Computed values

* Au2Ni2AsP (space group P4mm, no. 99): r2SCAN meta-GGA calculated band gap 0.00 eV
* W4Cu3 (space group P6/mmm, no. 191): r2SCAN meta-GGA density of states within about 0.2 eV of the Fermi level 0.790 states/eV per atom
* Al3P2As (space group P-4m2, no. 115), at p = 3 GPa: GFN1-xTB (tight binding) volume 20.6 Å³/atom
* Mg2LaTaSe6 (space group R-3, no. 148): PET-OMat-S (machine-learned potential) lowest optical phonon at the zone centre (negative if imaginary) -50.36 cm⁻¹
* LaPtSi3 (space group I4mm, no. 107): rev-vdW-DF2 density of states within about 0.2 eV of the Fermi level 0.294 states/eV per atom
* TiMoS3Se (space group P3m1, no. 156): DFT-LDA density of states within about 0.2 eV of the Fermi level 0.373 states/eV per atom
* Sr2ScBiO6 (space group R-3): optPBE-vdW (remark: without LO-TO splitting) highest zone-center phonon frequency 663 cm-1
* GeSi5C5Sn (space group P3m1, no. 156), +0.8% (0001) biaxial strain: PBEsol+D3(BJ) calculated band gap 0.00 eV
* ScAl4N5 (space group I-4m2), -0.75% uniaxial strain along [100]: GGA-PBEsol lowest optical phonon at the zone centre (negative if imaginary) 137.9 cm⁻¹, mean lattice thermal conductivity at 300 K 93.60 W/(m K), lattice thermal conductivity across the c axis at 300 K 120.6 W/(m K), mean lattice thermal conductivity at 300 K with a single isotope of each element 93.68 W/(m K)
* CsCa4P2As (space group P4/mmm, no. 123): r2SCAN meta-GGA formation energy -1.08 eV/atom
* Ta4CuPtAl4 (space group Amm2, no. 38): mBEEF (remark: doubtful: it includes the strain energy of another functional's geometry) formation energy -0.39 eV/atom
* CdHg5S4Te2 (space group P3m1), +3% uniaxial strain along [11-20]: GGA-PBEsol lowest optical phonon at the zone centre (negative if imaginary) 14.67 cm⁻¹